## Sr₂RuGa₆ [P3̄m1, no. 164]
r2SCAN meta-GGA results
volume: 20.4 Å³/atom

## K₂HgBr₂F₂ [I4/mmm, no. 139]
r2SCAN+rVV10 results
volume: 24.3 Å³/atom